With SevenNet-0 (machine-learned potential), we obtain for orthorhombic CoNiGeSi (space group Pmn2_1) a formation energy of -0.42 eV per atom.
With PBE, we obtain for WMoCo6 (space group P-6m2) a formation energy of -0.08 eV per atom.
With PBE, we obtain for tetragonal Sr2SnHfO6 (space group P4/mmm) a formation energy of -2.79 eV per atom.
With optB86b-vdW, we obtain for PtTe (space group R-3m) (remark: doubtful: it includes the strain energy of another functional's geometry) a formation energy of -0.30 eV per atom.
With r²SCAN+rVV10, we obtain for GeO (space group Cmce) a formation energy of -1.08 eV per atom. Experimentally, GeO (phase not stated) has a formation enthalpy of -261.9 kJ/mol (298 K).
Calculations on trigonal TiSiC2 (space group P3m1) with PW91 (remark: doubtful: it includes the strain energy of another functional's geometry) yield a formation energy of -0.20 eV per atom.
With LDA, we obtain for FeNiO2 (space group P2/m) (remark: doubtful: it includes the strain energy of another functional's geometry) a formation energy of -0.98 eV per atom.
With PBEsol, we obtain for trigonal In2AlAs3 (space group P-3m1) a formation energy of -0.10 eV per atom.
With PBE, we obtain for trigonal Sn2GeS3 (space group P-3m1) a formation energy of -0.34 eV per atom.
With LDA, we obtain for rhombohedral Pt3NiTe4 (space group R3m) a formation energy of -0.16 eV per atom.
Calculations on PbCdSe2 (space group Cm) with r²SCAN+rVV10 yield a formation energy of -0.52 eV per atom.
With optB88-vdW, we obtain for HfTiNb2N4 (space group Pmm2) (remark: doubtful: it includes the strain energy of another functional's geometry) a formation energy of -1.59 eV per atom.
Calculations on hexagonal Na2LiAsO4 (space group P-6m2) with PBE yield a formation energy of -1.28 eV per atom.
With PBE, we obtain for tetragonal Ca2TiRuO6 (space group I4/m) a formation energy of -2.45 eV per atom.
With PET-OMAD-S (machine-learned potential), we obtain for AlB6Sb7 (space group Fmm2) (remark: doubtful: it includes the strain energy of another functional's geometry) a formation energy of 0.87 eV per atom.
With PBEsol, we obtain for rhombohedral YAuOSe (space group R3m) a formation energy of -1.51 eV per atom.
Calculations on Hf2ZrTiO8 (space group Amm2) with PBEsol yield a formation energy of -3.44 eV per atom.
Calculations on orthorhombic Hg4Te3S (space group Cmmm) with WC (remark: doubtful: it includes the strain energy of another functional's geometry) yield a formation energy of 0.14 eV per atom.
With SevenNet-0 (machine-learned potential), we obtain for trigonal In2Ga2SSe3 (space group P3m1) (remark: doubtful: it includes the strain energy of another functional's geometry) a formation energy of -0.53 eV per atom.
With MACE-MPA-0 (machine-learned potential), we obtain for hexagonal Cu5Ni (space group P-6m2) a formation energy of 0.01 eV per atom.
With LDA, we obtain for Mn2AsBr (space group P3m1) (remark: doubtful: it relaxed to a cell whose proportions differ from the given one's by over 8%) a formation energy of 0.02 eV per atom.
With LDA, we obtain for Ni3S4 (space group Fd-3m) (remark: doubtful: it includes the strain energy of another functional's geometry) a formation energy of -0.58 eV per atom. In the lab, it shows a formation enthalpy of -301.2 kJ/mol (298 K).
Calculations on orthorhombic Zn2V2CrO8 (space group Cmce) with PBE+U yield a formation energy of -2.13 eV per atom.
With PBE+D3(BJ), we obtain for NaLaBiI (space group P4/mmm) a formation energy of -1.19 eV per atom.